Computed values

amorphous InGaZnO_x (In/Ga/Zn molar ratio 3/1/1), In atom (with a share of the trapped electrons; neighbours O at 2.16, 2.17, 2.28 and 2.33 Å; nearest metal In at 2.86 Å; 1.6 Å from the defect) at an O vacancy with one H 2.8 Å away (charge -1; as H on metal; the missing O was bonded to 3 In; the metals nearest to the vacant site are In at 1.6 Å, In at 1.8 Å, In at 2.3 Å, In at 3.2 Å and Ga at 3.6 Å)
functional: r2SCAN meta-GGA
remark: a learned potential made the glass; it may ionize in a larger cell; metals trap two of the electrons, and in HSE06 such forms are almost never as stable as charge +1
increase in s-electron count within the atomic sphere relative to the same atom without the defect: 0.14

gas-phase reaction Ru(C2H5)Cp(CO)2 + SiCl(OSiH3)3 → Ru(C2H5)Cl(CO)2 + Si(OSiH3)3(cyclo[CHCHCHCHCH]), second reactant: a molecular model of a chloride; surface modeled: silica
functional: ωB97X-D3(BJ)
ΔSr(T = 298 K, P = 1 bar): 2.2 J/(mol K)
ΔZPE of reaction: -3.0 kJ/mol

interstitial Ga in amorphous TiB2, relaxed from the largest voids, mean over sites
functional: PBEsol on r2SCAN geometries
remark: the same calculation in r2SCAN missed its lab check; a learned potential made the glass; other atoms move most in some hops; the glass settled further at some sites; single hops understate the barrier to diffusion
lowest single-hop migration barrier: 1.65 eV

single Co adatom on Ir-substituted Cu(100) (Ir in 1/4 of the top layer)
functional: r2SCAN+rVV10
remark: the adatom is partly embedded, or the surface buckles under it; the added element's arrangement is assumed
minimum adatom–Ir distance in the ground-state adsorption geometry: 2.38 angstrom
vertical distance above the outermost atom of the clean surface, at the minimum-energy site: 1.49 angstrom
Bader charge in the ground-state adsorption site: 0.27 e
abs(ms) of the adatom from Hirshfeld partitioning, lowest-energy adsorption site: 2.19 μB

monoclinic ZrO2 in P21/c, interstitial N, net spin 0 μB at charge -1 and 1 μB at charge -2
functional: DD-r2SCAN
remark: a lower electronic state was found; one charge is never the lowest (negative U); such values missed their lab check
lattice relaxation energy in charge state -1, starting from the relaxed structure of charge state -2: 3.36 eV

ordered Hf0.5Zr0.5O2 in Pc, yttrium substitutional on hafnium next to the hydrogen interstitial, polar orthorhombic phase, Hf and Zr in alternate (001) planes, charge -1, spin 1/2, about C1 symmetry, nucleus: Zr with 7 O at 2.10 to 2.30 Å and 1 H at 2.57 Å, with the most spin
functional: r2SCAN on HSE06 geometries
remark: hardly checked against measurements for such a metal; this charge is never the stable one; much of the isotropic part may be the PAW potential's error; the isotropic part is numerically unsure by about 3 MHz; the orbital term is left out, and may be large; the isotropic part lacks core polarization; in a test radical the isotropic part was over 25% off the all-electron value
a_iso(⁹¹Zr): 19.9 MHz

gas-phase reaction AlH2(SiH3) → AlH + SiH4
functional: ωB97M-V//PBE0-D3(BJ)
remark: not checked against measurements
reaction Gibbs free energy at 700 K and 1 bar: 35 kJ/mol

Rh(111) (clean), band of the up-and-down vibration of H bonded to three Rh (mixed with the in-plane vibration of H bonded to three Rh; one mode per cell) at the reacting site after the step SiH2Cl* → SiH2* + Cl* (earlier: SiH2Cl2 dissociates at its bond to Cl), 1.0 nm² cell
functional: rev-vdW-DF2
remark: not checked against measurements; the product may have lower forms
absolute IR intensity A per cell (E-field perpendicular to the surface): 0.0 km/mol